First-principles data

With r²SCAN, we obtain for Sc5NSe4 (I4/m, tetragonal) (remark: metallic, and in good metals electrons carry most of the heat) a B/G of 1.67, a v_l of 5.60 km/s, a shear wave velocity of 3.23 km/s, a Debye velocity of 3.59 km/s, a Debye temperature (Θ_D) of 402 K and a κ_ph,min of 0.95 W m-1 K-1. Calculations on the Ba-Pd-Au compound Ba5PdAu4 (P4/mmm, tetragonal) with r²SCAN (remark: metallic, and in good metals electrons carry most of the heat) yield a B/G of 2.59, a v_l of 2.57 km/s, a shear wave velocity of 1.30 km/s, a Debye velocity of 1.46 km/s, a Debye temperature (Θ_D) of 138 K and a κ_ph,min of 0.29 W m-1 K-1. Calculations on KAsO3 (P212121, orthorhombic) with r²SCAN yield a B/G of 1.84, a v_l of 3.61 km/s, a shear wave velocity of 2.02 km/s, a Debye velocity of 2.25 km/s, a Debye temperature (Θ_D) of 258 K and a κ_ph,min of 0.63 W m-1 K-1. Calculations on Rh5Ga4Ge (P4/mmm) with r²SCAN (remark: metallic, and in good metals electrons carry most of the heat) yield a B/G of 3.72, a v_l of 5.16 km/s, a shear wave velocity of 2.30 km/s, a Debye velocity of 2.59 km/s, a Debye temperature (Θ_D) of 323 K and a κ_ph,min of 0.95 W m-1 K-1. Calculations on the Co-Rh-Ir compound CoRh2Ir2 (Immm, orthorhombic) with r²SCAN (remark: metallic, and in good metals electrons carry most of the heat) yield a B/G of 1.77, a v_l of 5.68 km/s, a shear wave velocity of 3.22 km/s, a Debye velocity of 3.58 km/s, a Debye temperature (Θ_D) of 449 K and a κ_ph,min of 1.2 W m-1 K-1. Calculations on CaHPO4 (P1, triclinic) with r²SCAN yield a B/G of 1.87, a v_l of 6.84 km/s, a shear wave velocity of 3.82 km/s, a Debye velocity of 4.26 km/s, a Debye temperature (Θ_D) of 569 K and a κ_ph,min of 1.6 W m-1 K-1. Calculations on Ga2TiO5 (Cmcm) with r²SCAN yield a B/G of 2.60, a v_l of 7.55 km/s, a shear wave velocity of 3.81 km/s, a Debye velocity of 4.27 km/s, a Debye temperature (Θ_D) of 570 K and a κ_ph,min of 1.7 W m-1 K-1. With r²SCAN+rVV10, we obtain for Pd(SO4)2 (C2/m, monoclinic) a B/G of 1.88, a v_l of 3.29 km/s, a shear wave velocity of 1.84 km/s, a Debye velocity of 2.04 km/s, a Debye temperature (Θ_D) of 260 K and a κ_ph,min of 0.71 W m-1 K-1. With r²SCAN+U, we obtain for CaNi2TeO6 (R3) a B/G of 2.18, a v_l of 6.70 km/s, a shear wave velocity of 3.58 km/s, a Debye velocity of 3.99 km/s, a Debye temperature (Θ_D) of 527 K and a κ_ph,min of 1.5 W m-1 K-1. Calculations on LaPt2Ge (lanthanum platinum germanide) (Cmcm, orthorhombic) with r²SCAN (remark: metallic, and in good metals electrons carry most of the heat) yield a B/G of 8.11, a v_l of 3.49 km/s, a shear wave velocity of 1.14 km/s, a Debye velocity of 1.29 km/s, a Debye temperature (Θ_D) of 140 K and a κ_ph,min of 0.43 W m-1 K-1. With r²SCAN, we obtain for the Ca-Ni-Ir compound CaNi4Ir (Cmmm, orthorhombic) (remark: metallic, and in good metals electrons carry most of the heat) a B/G of 1.95, a v_l of 5.16 km/s, a shear wave velocity of 2.85 km/s, a Debye velocity of 3.17 km/s, a Debye temperature (Θ_D) of 391 K and a κ_ph,min of 1.0 W m-1 K-1. Calculations on Cu2PtSi (copper platinum silicide) (Immm, orthorhombic) with r²SCAN (remark: metallic, and in good metals electrons carry most of the heat) yield a B/G of 4.47, a v_l of 4.67 km/s, a shear wave velocity of 1.94 km/s, a Debye velocity of 2.19 km/s, a Debye temperature (Θ_D) of 280 K and a κ_ph,min of 0.88 W m-1 K-1. Calculations on InCrSnF6 (P3m1) with r²SCAN+U+rVV10 yield a B/G of 1.83, a v_l of 3.00 km/s, a shear wave velocity of 1.69 km/s, a Debye velocity of 1.87 km/s, a Debye temperature (Θ_D) of 224 K and a κ_ph,min of 0.57 W m-1 K-1. Calculations on the Ta-Nb-Al compound Ta6NbAl (Pm-3, cubic) with r²SCAN (remark: metallic, and in good metals electrons carry most of the heat) yield a B/G of 2.63, a v_l of 4.54 km/s, a shear wave velocity of 2.28 km/s, a Debye velocity of 2.56 km/s, a Debye temperature (Θ_D) of 291 K and a κ_ph,min of 0.74 W m-1 K-1. With r²SCAN, we obtain for Ru2P (ruthenium phosphide) (Pnma, orthorhombic) (remark: metallic, and in good metals electrons carry most of the heat) a B/G of 3.48, a v_l of 5.99 km/s, a shear wave velocity of 2.73 km/s, a Debye velocity of 3.08 km/s, a Debye temperature (Θ_D) of 388 K and a κ_ph,min of 1.1 W m-1 K-1. Calculations on ZnTa4Te4Se4 (F-43m, cubic) with r²SCAN+rVV10 yield a B/G of 1.85, a v_l of 3.75 km/s, a shear wave velocity of 2.10 km/s, a Debye velocity of 2.34 km/s, a Debye temperature (Θ_D) of 239 K and a κ_ph,min of 0.52 W m-1 K-1.